According to DFT-HSE06, Ge3Te4 (space group C2/m) has a computed band-gap energy (incl. SOC) of 0.00 eV.
According to DFT-r2SCAN, huntite-type TmAl₃(BO₃)₄ has an elastic tensor component C11 of 430 GPa, an elastic tensor component C12 of 212 GPa, an elastic tensor component C13 of 97.8 GPa, an elastic tensor component C33 of 285 GPa, an elastic tensor component C44 of 75.9 GPa and an elastic tensor component C14 of 25.8 GPa.